Simulation summary

At the r2SCAN level, tetragonal F6 In2 Mo1 Na1 (P4/mmm, No. 123) shows a lattice constant a of 6.101 Å, a lattice constant c of 4.264 Å, a density of 4.839 g/cm³, a mean distance to the nearest neighbour of 2.263 Å and a mean distance from Mo to its 6 nearest neighbours of 2.066 Å.

According to r2SCAN, Ag substituting for Ir (Ag_Ir) in cubic Cr3 Ir1 (Pm3̄n, No. 223) (1/8 substitution) has a lattice constant a of 4.617 Å, a mean distance from the doped site to its 12 nearest neighbours of 2.635 Å and a change in volume per atom of 0.773 %.